## CrAl (Pm-3m, no. 221)
LDA+SOC results
remark: not the ground state
total magnetic moment per atom: 1.29 μB per atom